Simulation summary

Calculations on tetragonal Ga2Co3V(110) surface (space group #123) (5.7 Å film) with r2SCAN (remark: doubtful) yield a density of electronic states g(E) within roughly 0.2 eV on either side of the Fermi level of 0.417 states/eV per atom, a degree of spin polarisation around E_F of 17.91 % and a largest local magnetic moment (spin contribution) of 1.750 Bohr magnetons.

With PBEsol, we obtain for the (101) surface of IrNi5Zn4 (space group P4/mmm) (7.8 Å film) a density of electronic states g(E) within roughly 0.2 eV on either side of the Fermi level of 0.816 states/eV per atom.

Calculations on Mn3Ge2 (space group R-3m) with PBEsol yield a density of electronic states g(E) within roughly 0.2 eV on either side of the Fermi level of 0.952 states/eV per atom, a degree of spin polarisation around E_F of 69.86 %, a G_H of 71.99 GPa, an E_VRH of 190.5 GPa, a C11 of 296.3 GPa and a C12 of 176.4 GPa.

Calculations on tetragonal Ga4RhSc5 (space group #123) with WC (remark: doubtful) yield a density of electronic states g(E) within roughly 0.2 eV on either side of the Fermi level of 0.463 states/eV per atom.

Calculations on the (10-10) surface of CoIn8 (space group P-62m) (13.5 Å film) with HISS yield a density of electronic states g(E) within roughly 0.2 eV on either side of the Fermi level of 0.370 states/eV per atom.

With r2SCAN-L, we obtain for tetragonal Zn2ScBa (space group #123) a density of electronic states g(E) within roughly 0.2 eV on either side of the Fermi level of 0.689 states/eV per atom and an avg. Fermi velocity v_F of 4.492 10⁵ m/s.

With PBEsol, we obtain for tetragonal NiIr4W5(110) surface (space group #123) (5.8 Å film) a density of electronic states g(E) within roughly 0.2 eV on either side of the Fermi level of 0.934 states/eV per atom.

With PBEsol, we obtain for a (100) slab of Ag2Au8Sc (about 14 Å thick (on the ordered crystal's own axes)) (remark: doubtful) a density of electronic states g(E) within roughly 0.2 eV on either side of the Fermi level of 0.297 states/eV per atom.

With r2SCAN, we obtain for the (100) surface of BaZn2Sb2 (space group P4/nmm) (7.6 Å film) a density of electronic states g(E) within roughly 0.2 eV on either side of the Fermi level of 0.456 states/eV per atom.

Calculations on the (110) surface of CoNi4Cu5 (space group C2/m) (10.1 Å film) with HSE06 yield a density of electronic states g(E) within roughly 0.2 eV on either side of the Fermi level of 0.229 states/eV per atom, a degree of spin polarisation around E_F of 2.41 % and a largest local magnetic moment (spin contribution) of 2.032 Bohr magnetons.

Calculations on the (010) surface of YC (space group C2/m) (8.7 Å film) with vdW-DF-cx yield a density of electronic states g(E) within roughly 0.2 eV on either side of the Fermi level of 0.748 states/eV per atom.

With LDA, we obtain for the (001) surface of Mg4YAg (space group Pmma) (22.9 Å film) a density of electronic states g(E) within roughly 0.2 eV on either side of the Fermi level of 0.603 states/eV per atom.

Calculations on Ni3Sn-type InNi3 with optB88-vdW yield a density of electronic states g(E) within roughly 0.2 eV on either side of the Fermi level of 1.133 states/eV per atom, a degree of spin polarisation around E_F of -36.50 % and a largest local magnetic moment (spin contribution) of 0.159 Bohr magnetons.

With PBEsol, we obtain for a (11-20) slab of AgPt2 (about 12 Å thick ({110} on the underlying cubic axes), with Au for the outermost Ag) a density of electronic states g(E) within roughly 0.2 eV on either side of the Fermi level of 1.185 states/eV per atom.

With PBEsol, we obtain for a (001) slab of Mo2WNb3 (about 14 Å thick ({110} on the underlying cubic axes)) a density of electronic states g(E) within roughly 0.2 eV on either side of the Fermi level of 0.850 states/eV per atom.

With WC, we obtain for hexagonal RhIr3(0001) surface (space group #194) (4.4 Å film) a density of electronic states g(E) within roughly 0.2 eV on either side of the Fermi level of 1.494 states/eV per atom.

With r2SCAN, we obtain for tetragonal BiPd2Ca2(100) surface (space group #127) (7.8 Å film) (remark: doubtful) a density of electronic states g(E) within roughly 0.2 eV on either side of the Fermi level of 0.309 states/eV per atom.

Calculations on tetragonal GaFe4Ti5(101) surface (space group #123) (11.5 Å film) with r2SCAN yield a density of electronic states g(E) within roughly 0.2 eV on either side of the Fermi level of 0.580 states/eV per atom.

With PBEsol, we obtain for tetragonal NiPdFe(100) surface (space group #107) (6.5 Å film) a density of electronic states g(E) within roughly 0.2 eV on either side of the Fermi level of 0.963 states/eV per atom and a degree of spin polarisation around E_F of -66.07 %.

With HISS, we obtain for the (100) surface of PtIn5 (space group I4/mcm) (10.5 Å film) a density of electronic states g(E) within roughly 0.2 eV on either side of the Fermi level of 0.366 states/eV per atom.

Calculations on rhombohedral In2Au4Sb(11-20) surface (space group #166) (9.0 Å film) with PBEsol yield a density of electronic states g(E) within roughly 0.2 eV on either side of the Fermi level of 0.350 states/eV per atom.

With MVS, we obtain for the (001) surface of ZnInGa (space group C2/m) (6.0 Å film) (remark: doubtful: the run may have ended in a false, metastable or unconverged electronic or spin state) a density of electronic states g(E) within roughly 0.2 eV on either side of the Fermi level of 0.389 states/eV per atom.

Calculations on the (100) surface of LaPtAlSi2 (space group I4mm) (13.0 Å film) with PBEsol yield a density of electronic states g(E) within roughly 0.2 eV on either side of the Fermi level of 0.319 states/eV per atom.

With PBEsol, we obtain for tetragonal Pd2YGe2(100) surface (space group #139) (6.3 Å film) a density of electronic states g(E) within roughly 0.2 eV on either side of the Fermi level of 0.776 states/eV per atom.